Calculated properties

Q: What does DFT-PBEsol give for monoclinic VMoSiGe3 (Cm)?
A: The polycrystalline longitudinal sound velocity is 6.774 km/s, the vt (polycrystal) is 4.204 km/s and the θD from the mean sound velocity is 570.8 K.

Q: What does DFT (LDA) give for cubic Sc6B2InSn (Fm-3m)?
A: The polycrystalline longitudinal sound velocity is 6.330 km/s, the vt (polycrystal) is 3.887 km/s and the θD from the mean sound velocity is 478.7 K.

Task: estimate the SevenNet-0 (machine-learned potential) result for Nb2VMo (Fm-3m).
Answer: polycrystalline longitudinal sound velocity 5.373 km/s, vt (polycrystal) 1.869 km/s and θD from the mean sound velocity 248.5 K

Q: What does PET-OMAD-S (machine-learned potential) give for Mg3AuN (Pm-3m)?
A: The polycrystalline longitudinal sound velocity is 4.934 km/s, the vt (polycrystal) is 2.807 km/s and the θD from the mean sound velocity is 375.3 K.

Task: estimate the DFT-PBEsol result for orthorhombic Sr2IrNi2 (Immm).
Answer: polycrystalline longitudinal sound velocity 3.808 km/s, vt (polycrystal) 2.070 km/s and θD from the mean sound velocity 252.9 K

Task: estimate the DFT-PBEsol result for triclinic Mg2ScWS3O3 (P1).
Answer: polycrystalline longitudinal sound velocity 5.631 km/s, vt (polycrystal) 2.828 km/s and θD from the mean sound velocity 378.2 K

Task: estimate the DFT-HSE06 result for orthorhombic Sr2AgAuCu2Si4 (C222).
Answer: polycrystalline longitudinal sound velocity 4.893 km/s, vt (polycrystal) 2.825 km/s and θD from the mean sound velocity 351.0 K

Q: What does DFT-PBEsol give for monoclinic Li2SrSnTeSe3 (Cm)?
A: The polycrystalline longitudinal sound velocity is 3.298 km/s, the vt (polycrystal) is 1.792 km/s and the θD from the mean sound velocity is 200.6 K.

Q: What does PET-OMAD-S (machine-learned potential) give for cubic Rb3KH4 (Pm-3m)?
A: The polycrystalline longitudinal sound velocity is 2.995 km/s, the vt (polycrystal) is 1.880 km/s and the θD from the mean sound velocity is 209.7 K.

Task: estimate the SevenNet-l3i5 (machine-learned potential) result for cubic NbTi2 (Fd-3m).
Answer: polycrystalline longitudinal sound velocity 4.498 km/s, vt (polycrystal) 1.634 km/s and θD from the mean sound velocity 212.3 K

Task: estimate the PET-OMAD-S (machine-learned potential) result for Y6Al2N (Fm-3m).
Answer: polycrystalline longitudinal sound velocity 5.053 km/s, vt (polycrystal) 2.993 km/s and θD from the mean sound velocity 342.8 K

Q: What does PET-OMAD-S (machine-learned potential) give for cubic Ti3W5 (Im-3m)?
A: The polycrystalline longitudinal sound velocity is 4.370 km/s, the vt (polycrystal) is 1.815 km/s and the θD from the mean sound velocity is 245.1 K.

Task: estimate the DFT-PBEsol result for triclinic Ga2Al2Te5Se (P1).
Answer: polycrystalline longitudinal sound velocity 3.140 km/s, vt (polycrystal) 1.858 km/s and θD from the mean sound velocity 196.8 K

Task: estimate the PET-MAD-S 1.6 (machine-learned potential) result for cubic Mo6ZnSi (Pm-3).
Answer: polycrystalline longitudinal sound velocity 6.113 km/s, vt (polycrystal) 3.542 km/s and θD from the mean sound velocity 477.1 K

Q: What does DFT-PBEsol give for tetragonal Mg2Cu2SnSb (P-4m2)?
A: The polycrystalline longitudinal sound velocity is 4.708 km/s, the vt (polycrystal) is 2.691 km/s and the θD from the mean sound velocity is 331.3 K.

Task: estimate the DFT-PBEsol result for monoclinic GdSnO (C2/m).
Answer: polycrystalline longitudinal sound velocity 3.973 km/s, vt (polycrystal) 2.137 km/s and θD from the mean sound velocity 259.1 K

Q: What does DFT-PBEsol give for cubic KNa2Bi (Fm-3m) (at the lattice parameters of KNa2Sb)?
A: The polycrystalline longitudinal sound velocity is 3.158 km/s, the vt (polycrystal) is 1.869 km/s and the θD from the mean sound velocity is 202.0 K.

Q: What does DFT-PBEsol give for orthorhombic AgAu2Cu5 (Cmmm)?
A: The polycrystalline longitudinal sound velocity is 4.239 km/s, the vt (polycrystal) is 1.954 km/s and the θD from the mean sound velocity is 275.3 K.

Q: What does DFT-PBEsol give for orthorhombic ScHf4Ti (Amm2)?
A: The polycrystalline longitudinal sound velocity is 4.091 km/s, the vt (polycrystal) is 2.311 km/s and the θD from the mean sound velocity is 277.7 K.

Task: estimate the PET-OMAD-S+D3(BJ) (machine-learned potential) result for cubic TiAuIn (F-43m).
Answer: polycrystalline longitudinal sound velocity 4.407 km/s, vt (polycrystal) 2.273 km/s and θD from the mean sound velocity 280.6 K

Q: What does DFT-PBEsol give for Ca3MgSe4 (Pm-3m)?
A: The polycrystalline longitudinal sound velocity is 5.077 km/s, the vt (polycrystal) is 3.001 km/s and the θD from the mean sound velocity is 342.0 K.

Q: What does DFT-PBEsol give for orthorhombic W4Si3Ge5 (Imm2)?
A: The polycrystalline longitudinal sound velocity is 6.124 km/s, the vt (polycrystal) is 3.824 km/s and the θD from the mean sound velocity is 516.4 K.

Q: What does DFT-PBEsol give for orthorhombic AgHgSc2Au4Si4 (Imm2)?
A: The polycrystalline longitudinal sound velocity is 3.953 km/s, the vt (polycrystal) is 1.862 km/s and the θD from the mean sound velocity is 240.7 K.

Q: What does DFT-PBEsol give for triclinic Mg4Sb5As3 (P1)?
A: The polycrystalline longitudinal sound velocity is 3.632 km/s, the vt (polycrystal) is 1.771 km/s and the θD from the mean sound velocity is 186.9 K.